formula, case, functional, remark, O K-edge onset energy (σ = 0.25 Mb) [eV], center of gravity of the O K-edge absorption from 528 to 548 eV [eV], O K-edge XAS peak position (1st of 2 peaks) [eV], O K-edge absorption peak energy (2nd of 2 peaks) [eV]
amorphous InGaZnO4 of low density (5.53 g/cm³), "O atom (neighbours Ga at 1.84 Å (which has 4 O), In at 2.16 Å (6 O), Zn at 2.19 Å (5 O), In at 2.32 Å (6 O)), defect-free, quenched sample 2, 1 eV broadening, energy scale calibrated to ZnO's measured peak", r2SCAN with a full core hole, such values missed their lab check; a learned potential made the glass, 531.95, 538.14, 534.9, 537.8